{"formula": "boron carbide", "sg": "Cm", "case": "Auᵢ defect", "xc": "r²SCAN, against HSE06's band edges", "defect donor level below the conduction band edge [eV]": 1.01, "acceptor ionisation energy (EA − EV) [eV]": 2.79, "deepest defect level measured from the nearest band edge [eV]": 1.01}
{"formula": "Hf₁₅PbGe₁₆", "sg": "Cm", "xc": "r2SCAN meta-GGA", "elastic shear modulus [GPa]": 55, "Young's modulus of elasticity [GPa]": 144}
{"formula": "AgGa₂AsSe₂", "sg": "I4̄m2", "xc": "HSE06 hybrid DFT", "computed band gap [eV]": 0.92}
{"formula": "ReGe2", "sg": "Pnma", "case": "(111) surface", "xc": "r2SCAN meta-GGA", "surface energy γ [J/m²]": 1.15}